## MgCd₇Ga [Fmm2]
DFT-r2SCAN results
calculated E_g: 0.0 eV

## Mo2S2SeTe, sheet
r²SCAN+rVV10 results
remark: doubtful
VBM depth below vacuum: 5.3 eV

## Ca₂BN [C2/m], point defect V_Ca⁰ (3-fold site), 24-atom cell, chemical potentials of the pure elements
DFT-r2SCAN results
E_form: 2.5 eV

## Ta2Mo2C3 [C2/m], (010) surface, 4.6 Å film
DFT-r2SCAN results
calculated E_g: 0.0 eV